| Crystal | Symmetry | System | Method | Result | lab value |
|---|---|---|---|---|---|
| orthorhombic Mg2CdSe3 | Cmc21 | - | r2SCAN with spin-orbit coupling | overall share of the valence edge's spins on one axis in r2SCAN 71 %; spin splitting at the conduction edge in r2SCAN 0.000 meV; linear coefficient of the conduction edge's spin splitting in r2SCAN 0.02 eV Å; share of Rashba's pattern in the conduction edge's spins in r2SCAN 0.00 %; valley splitting of the valence edge in r2SCAN 0.000 meV | - |
| pyrochlore Ce2Nd2O7 | - | - | r2SCAN | shear modulus 67 GPa; Young's modulus 174 GPa | Ce2Nd2O7 (C-type rare earth structure, Ia-3): Young's modulus = 126 GPa (ceramic, 94.6% dense pellet, likely corrected to full density, sound velocity) |
| monoclinic SiBr2Cl2 | P21/c | (102) facet | r2SCAN+rVV10 | surface energy 0.09 J/m2 | - |
| La12Ni6Zn | Im-3 | - | r2SCAN | bulk modulus 38 GPa | - |